DFT results

compound, system, functional, result
first transition state in the aqueous cleavage of the Si-O bond of Si(CH2Cl)(CH3)2-OSiH3 (a cluster model of a silylated oxide or low-k film) by HF, "3 further explicit waters, etchant at 1 mol/L, associative path; at this point: Si-F forms and 2 H transfers", ωB97M-V/SMD//B3LYP-D4, Si(central)–O(leaving) Wiberg index 0.48; intrinsic atomic orbital partial charge on the central silicon atom 1.53 e; IAO charge q(O) of the leaving atom -1.02 e; Wiberg bond index of the forming Si–F bond 0.32
intermediate in the aqueous cleavage of the Si-O bond of Si(OH)3-OCH3 (a cluster model of deposited SiO2) by water (helped by H3PO4), "3 further explicit waters, etchant at 1 mol/L, associative path; at this point: adduct", ωB97M-V/SMD//B3LYP-D4, Si(central)–O(leaving) Wiberg index 0.40; intrinsic atomic orbital partial charge on the central silicon atom 1.89 e; IAO charge q(O) of the leaving atom -0.57 e